compound; system; theory; remark; result
MoI4/SiCl4/H2 thermal ALD of MoSi2 on Mo/Si-terminated tetragonal MoSi2(110); doses: 10 Pa for 2 s then 100 Pa for 10 s then 100 Pa for 10 s, with 5 s purges; a mean-field microkinetic model on RPBE//rev-vdW-DF2 (worse than guessing on published processes); "this model missed its lab check; growth from the precursor alone may be false; self-limited growth, off the film's composition"; "net Mo gain per ALD cycle at a substrate temperature of 300 °C 1.1 atoms/nm²; net Si gain per ALD cycle at a substrate temperature of 300 °C 0.39 atoms/nm²"
Mo(111) surface under thermal ALD of Mo with Mo(CO)6, O3 and H2 supplied in turn; doses: 10 Pa for 2 s then 100 Pa for 10 s then 100 Pa for 10 s, with 5 s purges; a mean-field microkinetic model on rev-vdW-DF2 (worse than guessing on published processes); "this model missed its lab check; the model has no sink for the precursor's carbon, so any that stays limits growth; saturation is unsure, as dense layers rebuild the surface; by-products leave only because the model's crowding weakens their binding; unlimited, CVD-like growth from an endless supply of gas, with solid C favoured; the precursor alone deposits more if its residues can form a compound"; "net Mo gain per ALD cycle at a substrate temperature of 200 °C 330 atoms/nm²; net Mo gain per ALD cycle at a substrate temperature of 300 °C 16000 atoms/nm²; net Mo gain per ALD cycle at a substrate temperature of 400 °C 9200 atoms/nm²"
thermal ALD of Mo5Si3 from MoH2Cp2 first and Si3H8 second, on an Si-terminated Mo5Si3(110) surface; doses: 10 Pa for 2 s then 100 Pa for 10 s, with 5 s purges; a mean-field microkinetic model on RPBE//rev-vdW-DF2 (worse than guessing on published processes); "this model missed its lab check; the model has no sink for the precursor's carbon, so any that stays limits growth; no growth of Mo5Si3, with solid C favoured; that may be false, as this functional puts deposition too far uphill"; "net Mo gain per ALD cycle at a substrate temperature of 300 °C 0.00 atoms/nm²; net Si gain per ALD cycle at a substrate temperature of 300 °C 0.00 atoms/nm²; net Mo gain per ALD cycle at a substrate temperature of 400 °C 0.00 atoms/nm²; net Si gain per ALD cycle at a substrate temperature of 400 °C 0.00 atoms/nm²"